Simulation summary

α-cristobalite SiO2(101) with a single-silanol density of 4.9 nm⁻², band of the bend of OH bonded to Si (mixed with the Si-O stretch of OH bonded to Si; motion of the slab's own bonds; the lower in wavenumber of 2 such; 2 modes per cell) at the reacting site before the step Zn-O-H* + HfCl4 → Zn-O-HfCl3* + HCl (earlier: ZnMe2 binds at O-H and loses Me as CH4, then H2O replaces the grafted group's Me with OH, releasing CH4), A_cell = 1.6 nm²
functional: PBEsol
remark: such values missed their lab check in r2SCAN+rVV10
ω_harm (intensity-weighted mean): 992 1/cm